{"compound": "o-HfO2", "space_group": "Pca21", "system": "pair made of hafnium-site lanthanum and the oxygen vacancy (La(Hf)–V(O)), charge 0, spin 1/2, on the O site with 3 Hf at a mean 2.10 Å, about C1 symmetry, nucleus: O with 4 Hf at 2.04 to 2.25 Å, 5.47 Å from the atom with the most spin", "method": "r2SCAN on HSE06 geometries", "remark": "the electron may be partly the host's own; in a test radical the isotropic part was over 25% off the all-electron value", "¹⁷O isotropic hyperfine coupling constant [MHz]": -9.12, "¹⁷O dipolar hyperfine coupling T (A∥ = a_iso + 2T) [MHz]": -1.60}